Calculated properties

formula	symmetry	case	functional	result
rhombohedral β-CuCNS	-	Ga<sub>C</sub>, on 1 of 8 sublattice sites	r2SCAN	mean distance from the doped site to its nearest neighbour 1.767 Å; change in volume per atom 3.279 %
Al<sub>5</sub>Rh	I4/mcm	Ge<sub>Al</sub> (2-fold site), on 1 of 20 sublattice sites	r2SCAN	lattice constant a 6.402 Å; lattice constant c 9.656 Å; mean distance from the doped site to its 2 nearest neighbours 2.409 Å; change in volume per atom 0.295 %
Pb<sub>8</sub>Se<sub>3</sub>S<sub>3</sub>Te<sub>2</sub>	F222	-	HSE06	energy of formation -0.51 eV per atom
AuSb	R-3m	-	HSE06	density of states within about 0.2 eV of the Fermi level 0.401 states/eV per atom; mean Fermi velocity 10.81 10⁵ m/s
CaPdCuZn	R3m	(11-20) surface, 4.3 Å film	r2SCAN	surface energy 1.08 J/m²
rocksalt ZrN(001) surface	-	slab thickness = 11.4 Å	PBEsol	density of states within about 0.2 eV of the Fermi level 0.345 states/eV per atom
InAl2AsSb2	Imm2	-	PBEsol	bulk modulus 55 GPa
fluorite-type Sn<sub>2</sub>Pt(110) surface	-	slab thickness = 9.1 Å	r2SCAN	work function 4.48 eV